Calculated properties

Crystal, Symmetry, Case, Functional, Remark, Result
Sc3CoC4, Immm, "ε = -3% along [100], all other strain components zero", DFT (PBEsol), -, "density of states within about 0.2 eV of the Fermi level 0.384 states/eV per atom; energy relative to the unstrained cell 10.19 meV/atom; uniaxial stress, positive in tension -10.05 GPa"
CoAuSn8, C222, under uniaxial strain of -3% in the [100] direction, WC, -, density of states within about 0.2 eV of the Fermi level 0.406 states/eV per atom
CrNbS4, Cmmm, -2.25% equibiaxial strain in (001), DFT-LDA, -, density of states within about 0.2 eV of the Fermi level 0.555 states/eV per atom; spin polarisation near the Fermi level 14.51 %; largest spin moment on one atom 2.124 μB
GeInSbTe4, R3m, on the lattice of GeBiSbTe4, rVV10, doubtful, density of states within about 0.2 eV of the Fermi level 0.647 states/eV per atom
Re3Ru5, Pmm2, -, DFT (PBE), -, density of states within about 0.2 eV of the Fermi level 0.751 states/eV per atom
SnGeO2S2, Cmmm, -, DFT-LDA, doubtful, density of states within about 0.2 eV of the Fermi level 0.170 states/eV per atom
SnGe, P63/mmc, P = 6 GPa, DFT-LDA, -, density of states within about 0.2 eV of the Fermi level 0.463 states/eV per atom; mean Fermi velocity 11.61 10⁵ m/s; enthalpy relative to the Pmma structure -72.92 meV/atom
SiSn, Cm, +2% equibiaxial strain in (100), DFT (PBEsol), -, "density of states within about 0.2 eV of the Fermi level 0.063 states/eV per atom; energy relative to the unstrained cell 8.278 meV/atom; mean in-plane stress, positive in tension 2.436 GPa"
Sr2ZrRuO6, I4/m, -, DFT (PBE), -, density of states within about 0.2 eV of the Fermi level 0.272 states/eV per atom; spin polarisation near the Fermi level -98.68 %; largest spin moment on one atom 1.408 μB
MnCo6Pt, P4/mmm, +0.75% biaxial strain in the (100) plane, DFT (PBE), -, density of states within about 0.2 eV of the Fermi level 1.579 states/eV per atom; spin polarisation near the Fermi level -21.58 %; largest spin moment on one atom 1.766 μB
tungsten phosphide (WP), P-6m2, -, DFT (r2SCAN), -, density of states within about 0.2 eV of the Fermi level 0.352 states/eV per atom; mean Fermi velocity 7.209 10⁵ m/s
ZrVS4, -, 2D form, DFT (r2SCAN), -, density of states within about 0.2 eV of the Fermi level 0.312 states/eV per atom; spin polarisation near the Fermi level 96.65 %; largest spin moment on one atom 1.123 μB